When KCu4S3 (P4/mmm, #123) is calculated with r²SCAN, the percent change of axes for 1 percent of volume (a) is 0.30 and the percent change of axes for 1 percent of volume (c) is 0.41.

We ran r²SCAN on monoclinic GaAlO3 and found that its percent change of axes for 1 percent of volume (a) is 0.42, its percent change of axes for 1 percent of volume (b) is 0.33 and its percent change of axes for 1 percent of volume (c) is 0.27.

We ran r2SCAN+rVV10 on Cs3Bi2 (C2/c, #15) and found that its percent change of axes for 1 percent of volume (a) is 0.36, its percent change of axes for 1 percent of volume (b) is 0.36 and its percent change of axes for 1 percent of volume (c) is 0.32.

When Ba4Bi2O (I4mm) is calculated with r2SCAN+rVV10, the percent change of axes for 1 percent of volume (a) is 0.28 and the percent change of axes for 1 percent of volume (c) is 0.43.

We ran r2SCAN+rVV10 on chalcopyrite copper gallium ditelluride and found that its percent change of axes for 1 percent of volume (a) is 0.34 and its percent change of axes for 1 percent of volume (c) is 0.33.

When HgCd4Se5 (R3m) is calculated with r2SCAN+rVV10, the percent change of axes for 1 percent of volume (a) is 0.33 and the percent change of axes for 1 percent of volume (c) is 0.33.

When Sc2Ni2Sn (P4/mbm) is calculated with r²SCAN, the percent change of axes for 1 percent of volume (a) is 0.27 and the percent change of axes for 1 percent of volume (c) is 0.45.

We ran r²SCAN on Li7SbO6 (R3, #146) and found that its percent change of axes for 1 percent of volume (a) is 0.35 and its percent change of axes for 1 percent of volume (c) is 0.30.

We ran r2SCAN+rVV10 on MgInAlSe4 (I-4, #82) and found that its percent change of axes for 1 percent of volume (a) is 0.40 and its percent change of axes for 1 percent of volume (c) is 0.19.

We ran r²SCAN on Pd8Se (I4/mmm, #139) and found that its percent change of axes for 1 percent of volume (a) is 0.35 and its percent change of axes for 1 percent of volume (c) is 0.29.

We ran r²SCAN on Ge(SeO3)2 (P21/c, #14) and found that its percent change of axes for 1 percent of volume (a) is 0.07, its percent change of axes for 1 percent of volume (b) is 0.73 and its percent change of axes for 1 percent of volume (c) is 0.20.

We ran r²SCAN on Ni5Al3 (Cmmm) and found that its percent change of axes for 1 percent of volume (a) is 0.35, its percent change of axes for 1 percent of volume (b) is 0.32 and its percent change of axes for 1 percent of volume (c) is 0.33.

We ran r²SCAN on aluminium oxide (Pna21, #33) and found that its percent change of axes for 1 percent of volume (a) is 0.28, its percent change of axes for 1 percent of volume (b) is 0.35 and its percent change of axes for 1 percent of volume (c) is 0.37.

We ran r²SCAN on BaGa2B2O7 (Cmcm, #63) and found that its percent change of axes for 1 percent of volume (a) is 0.35, its percent change of axes for 1 percent of volume (b) is 0.15 and its percent change of axes for 1 percent of volume (c) is 0.50.

We ran r²SCAN on dizinc stannate (P4122, #91) and found that its percent change of axes for 1 percent of volume (a) is 0.33 and its percent change of axes for 1 percent of volume (c) is 0.35.

When wurtzite CdSe (P63mc) is calculated with r2SCAN+rVV10, the percent change of axes for 1 percent of volume (a) is 0.34 and the percent change of axes for 1 percent of volume (c) is 0.33.

When Ag2CdSnSe4 (I-42m, #121) is calculated with r2SCAN+rVV10, the percent change of axes for 1 percent of volume (a) is 0.35 and the percent change of axes for 1 percent of volume (c) is 0.30.

We ran r²SCAN on Ti8ON4 (P-4m2) and found that its percent change of axes for 1 percent of volume (a) is 0.29 and its percent change of axes for 1 percent of volume (c) is 0.41.

When NiCu3 (Cmmm) is calculated with r²SCAN, the percent change of axes for 1 percent of volume (a) is 0.34, the percent change of axes for 1 percent of volume (b) is 0.31 and the percent change of axes for 1 percent of volume (c) is 0.34.

When ScSe3 (Cmcm, #63) is calculated with r2SCAN+rVV10, the percent change of axes for 1 percent of volume (a) is 0.18, the percent change of axes for 1 percent of volume (b) is 0.65 and the percent change of axes for 1 percent of volume (c) is 0.17.

We ran r²SCAN on ZrAu3 (Pmmn) and found that its percent change of axes for 1 percent of volume (a) is 0.33, its percent change of axes for 1 percent of volume (b) is 0.44 and its percent change of axes for 1 percent of volume (c) is 0.23.

When manganotapiolite (manganese(II) tantalate) is calculated with r2SCAN+U, the percent change of axes for 1 percent of volume (a) is 0.39 and the percent change of axes for 1 percent of volume (c) is 0.23.

When cotunnite-type barium bromochloride is calculated with r2SCAN+rVV10, the percent change of axes for 1 percent of volume (a) is 0.38, the percent change of axes for 1 percent of volume (b) is 0.30 and the percent change of axes for 1 percent of volume (c) is 0.32.

We ran r²SCAN on LiZrSe2 (P-3m1, #164) and found that its percent change of axes for 1 percent of volume (a) is 0.28 and its percent change of axes for 1 percent of volume (c) is 0.44.

When barium hypomanganate (R-3m, #166) is calculated with r2SCAN+U, the percent change of axes for 1 percent of volume (a) is 0.38 and the percent change of axes for 1 percent of volume (c) is 0.25.

When open-framework elemental silicon (Si24) (Cmcm, #63) is calculated with r²SCAN, the percent change of axes for 1 percent of volume (a) is 0.35, the percent change of axes for 1 percent of volume (b) is 0.26 and the percent change of axes for 1 percent of volume (c) is 0.39.

We ran r²SCAN on SrCu2Ga (R-3m) and found that its percent change of axes for 1 percent of volume (a) is 0.25 and its percent change of axes for 1 percent of volume (c) is 0.51.

When Y2Ru2Al (Immm, #71) is calculated with r²SCAN, the percent change of axes for 1 percent of volume (a) is 0.43, the percent change of axes for 1 percent of volume (b) is 0.12 and the percent change of axes for 1 percent of volume (c) is 0.45.

When delafossite AgScO2 (R-3m) is calculated with r²SCAN, the percent change of axes for 1 percent of volume (a) is 0.41 and the percent change of axes for 1 percent of volume (c) is 0.18.

We ran r²SCAN on Hf2Pd2In (P4/mbm, #127) and found that its percent change of axes for 1 percent of volume (a) is 0.31 and its percent change of axes for 1 percent of volume (c) is 0.37.

When nickel(II) carbonate (R-3c, #167) is calculated with r2SCAN+U, the percent change of axes for 1 percent of volume (a) is 0.22 and the percent change of axes for 1 percent of volume (c) is 0.57.

We ran r²SCAN on CaMg2Rh (Pnma, #62) and found that its percent change of axes for 1 percent of volume (a) is 0.30, its percent change of axes for 1 percent of volume (b) is 0.28 and its percent change of axes for 1 percent of volume (c) is 0.43.